## Hf3MnSc3SeTe in P-6
rVV10 results
orbital contribution to the magnetic moment of the most magnetic element: -0.015 μ_B
mixing energy relative to Sc3Hf3MnTe2 and Sc3Hf3MnSe2 in the P-62m structure: 4.232 meV/atom

## C7Mo2Si5 in R3m
DFT-r2SCAN results
a-axis length: 3.099 Å
lattice parameter c: 55.67 Å

## IrCo2Ni in P-6m2
DFT-r2SCAN results
V/N: 11.9 Å^3/atom

## AlPd4 in P213
DFT (LDA) results
density of states within about 0.4 eV of the Fermi energy: 0.679 states/eV per atom